Ti2TaCu (P4/mmm) / DFT (r2SCAN) / interband ε_2 at 3 eV 14 / interband ε_2 at 5 eV 13
LaPt4Zn2Al (R-3m) / DFT (r2SCAN) / interband ε_2 at 3 eV 9.6 / interband ε_2 at 5 eV 6.7
Mg3In2Sn2 (C2/m) / DFT (r2SCAN) / interband ε_2 at 3 eV 19 / interband ε_2 at 5 eV 2.9
Sr3Rh7Ga2 (R-3m) / DFT (r2SCAN) / interband ε_2 at 3 eV 9.2 / interband ε_2 at 5 eV 5.8